Simulation summary

| compound | space group | case | theory | remark | result |
|---|---|---|---|---|---|
| Cu3PSe4 | P-43m | neutral Se-on-P antisite, 32-atom cell | DFT-HSE06 | - | average DOS within approximately ±0.4 eV of the Fermi level 0.231 states/eV per atom |
| HfWN | P3m1 | - | DFT-PBEsol | - | average DOS within approximately ±0.4 eV of the Fermi level 0.352 states/eV per atom |
| Mg$_{9}$Si$_{5}$ | P6$_{3}$/m | tin dopant on a magnesium site (SnMg) (4-fold site), 1/18 substitution | BEEF-vdW | - | average DOS within approximately ±0.4 eV of the Fermi level 0.208 states/eV per atom |
| Bi$_{3}$Se$_{3}$O | P6$_{3}$/m | - | DFT-PBEsol | doubtful | average DOS within approximately ±0.4 eV of the Fermi level 0.324 states/eV per atom |
| Hf$_{2}$ZrAgN | P2/m | phosphorus dopant on a nitrogen site (PN), 1/6 substitution | TM | - | average DOS within approximately ±0.4 eV of the Fermi level 0.602 states/eV per atom |
| Pt$_{2}$Cu$_{3}$Zn$_{3}$ | Pmmm | - | r²SCAN+SOC | - | average DOS within approximately ±0.4 eV of the Fermi level 0.282 states/eV per atom |
| MgZr$_{6}$Bi$_{2}$ | P31m | neutral magnesium on the zirconium site (MgZr) (12-fold site), 27-atom supercell | r²SCAN+SOC | - | average DOS within approximately ±0.4 eV of the Fermi level 0.736 states/eV per atom |
| Fe$_{3}$Co$_{2}$Pt$_{3}$Ni$_{4}$ | Pm | - | HSE12 | - | average DOS within approximately ±0.4 eV of the Fermi level 0.224 states/eV per atom; electron spin polarization in an energy window around E$_{F}$ -24.20 %; largest on-site spin moment 3.593 μB |
| Sr$_{2}$Pt$_{6}$BSb | R$\bar{3}$m | - | rev-vdW-DF2 | - | average DOS within approximately ±0.4 eV of the Fermi level 0.316 states/eV per atom |
| A15 Nb$_{3}$Ge | Pm$\bar{3}$n | magnesium dopant on a niobium site (MgNb), with 16.7% magnesium | r²SCAN+D3(BJ) | - | average DOS within approximately ±0.4 eV of the Fermi level 0.653 states/eV per atom |
| Ag3Br5 | C2/m | - | GFN1-xTB (tight binding) | - | average DOS within approximately ±0.4 eV of the Fermi level 0.510 states/eV per atom |
| Nb$_{5}$B$_{2}$P | Fmmm | bismuth dopant on a phosphorus site (BiP), 1/4 substitution | HSE12 | - | average DOS within approximately ±0.4 eV of the Fermi level 0.197 states/eV per atom |
| Sr$_{2}$Pd$_{4}$SnSb$_{3}$ | P$\bar{4}$m2 | neutral strontium interstitial (Sr$_{i}$), 30-atom supercell | DFT-HSE06 | - | average DOS within approximately ±0.4 eV of the Fermi level 0.361 states/eV per atom |
| CaY$_{2}$Te$_{3}$ | P$\bar{3}$m1 | neutral tellurium on the calcium site (TeCa), 24-atom supercell | DFT-r2SCAN | - | average DOS within approximately ±0.4 eV of the Fermi level 0.364 states/eV per atom |
| Zr$_{3}$V$_{2}$C$_{5}$ | R$\bar{3}$m | hafnium dopant on a zirconium site (Hf$_{Zr}$) (site 2 of 2), 1/12 substitution | DFT-r2SCAN | doubtful: the cells may differ in a second way, such as a distortion that only some of them made, so their differences needn't come from the stated change | average DOS within approximately ±0.4 eV of the Fermi level 0.275 states/eV per atom |
| 1T-NbTe2 | P-3m1 | - | HISS | - | average DOS within approximately ±0.4 eV of the Fermi level 0.487 states/eV per atom |
| TiPt$_{8}$ | I4/mmm | gold dopant on a platinum site (AuPt) (next to 11 Pt and 1 Ti), with 4.17% gold | DFT-PBEsol | - | average DOS within approximately ±0.4 eV of the Fermi level 0.824 states/eV per atom |
| PoSe | P4/mmm | - | MS-B86bl | - | average DOS within approximately ±0.4 eV of the Fermi level 0.603 states/eV per atom |
| Nb$_{10}$PtAu | P$\bar{1}$ | - | DFT-r2SCAN | - | average DOS within approximately ±0.4 eV of the Fermi level 0.840 states/eV per atom; Voigt–Reuss–Hill shear modulus 55.56 GPa; E$_{Hill}$ 152.0 GPa; energy relative to the composition-weighted average of Nb$_{5}$Pt and Nb$_{5}$Au in their C2/m forms 2.577 meV/atom; Hill-averaged Poisson ratio 0.368; longitudinal sound speed in the polycrystalline material 5.075 km s⁻¹ |
| rocksalt HfN | - | antimony dopant on a hafnium site (SbHf), 1/27 substitution | rev-vdW-DF2 | - | average DOS within approximately ±0.4 eV of the Fermi level 0.294 states/eV per atom |
| TiPt$_{2}$S$_{2}$Se$_{4}$ | P$\bar{3}$m1 | neutral vacancy on the selenium sublattice (VSe) (site 2 of 2), 36-atom supercell | DFT-r2SCAN | - | average DOS within approximately ±0.4 eV of the Fermi level 0.344 states/eV per atom |
| Zr$_{2}$Mo$_{2}$C$_{3}$ | R3m | neutral zirconium interstitial (Zr$_{i}$), 28-atom supercell | DFT-HSE06 | - | average DOS within approximately ±0.4 eV of the Fermi level 0.309 states/eV per atom |
| ZrTiSi$_{4}$ | P$\bar{1}$ | - | DFT-PBEsol | - | average DOS within approximately ±0.4 eV of the Fermi level 0.279 states/eV per atom |
| Lu$_{3}$Sc$_{3}$Al$_{2}$N | Fmm2 | - | DFT-PBEsol | - | average DOS within approximately ±0.4 eV of the Fermi level 0.776 states/eV per atom; Voigt–Reuss–Hill shear modulus 54.58 GPa; E$_{Hill}$ 132.9 GPa; ω$_{max}$(Γ) of the simulation cell 465.1 1/cm; energy relative to the composition-weighted average of Sc$_{6}$Al$_{2}$N and Lu$_{6}$Al$_{2}$N in their Fm$\bar{3}$m forms 7.639 meV/atom; Hill-averaged Poisson ratio 0.217 |
| Ca$_{2}$Ru$_{2}$O$_{7}$ | I4$_{1}$/amd | sulfur dopant on an oxygen site (SO) (next to 4 Ca), 1/28 substitution | DFT-HSE06 | - | average DOS within approximately ±0.4 eV of the Fermi level 0.333 states/eV per atom |
| TiCoNiAl$_{5}$ | I4mm | - | HSE12s | - | average DOS within approximately ±0.4 eV of the Fermi level 0.288 states/eV per atom; energy relative to the composition-weighted average of TiNi$_{2}$Al$_{5}$ and TiCo$_{2}$Al$_{5}$ in their I4/mmm forms 25.27 meV/atom |
| TiNb$_{2}$Pt | P4$_{2}$/mmc | iron dopant on a platinum site (FePt), 1/8 substitution | DFT-PBEsol | - | average DOS within approximately ±0.4 eV of the Fermi level 0.860 states/eV per atom |
| D03 Fe$_{3}$Si | - | hafnium dopant on an iron site (HfFe) (next to 4 Fe and 4 Si), 1/24 substitution | DFT-PBEsol | - | average DOS within approximately ±0.4 eV of the Fermi level 0.815 states/eV per atom; electron spin polarization in an energy window around E$_{F}$ 15.46 %; total spin magnetic moment of the cell 35.97 μB; largest on-site spin moment 2.504 μB |
| YSc6Se8 | I4/mmm | I substituting for Se (6-fold site), 1 in 16 | DFT-r2SCAN | - | average DOS within approximately ±0.4 eV of the Fermi level 0.398 states/eV per atom |
| Ru$_{2}$Cu$_{7}$PtAl$_{4}$ | Amm2 | - | DFT-r2SCAN | - | average DOS within approximately ±0.4 eV of the Fermi level 0.618 states/eV per atom; energy relative to the composition-weighted average of RuCu$_{4}$Al$_{2}$ and RuPt$_{4}$Al$_{2}$ in their I4mm forms -54.98 meV/atom |
| Nb$_{4}$N$_{5}$ | I4/m | tin dopant on a niobium site (SnNb), 1/16 substitution | DFT-PBEsol | - | average DOS within approximately ±0.4 eV of the Fermi level 0.236 states/eV per atom |
| MgHf$_{4}$S$_{8}$ | C2/m | bromine dopant on a sulfur site (BrS) (site 2 of 3), 1/16 substitution | OFR2 | - | average DOS within approximately ±0.4 eV of the Fermi level 0.362 states/eV per atom |